{"formula": "ZnPb3Se4", "sg": "Pm-3m", "xc": "GGA-PBEsol", "Debye temperature from elastic wave velocities [K]": 208.4}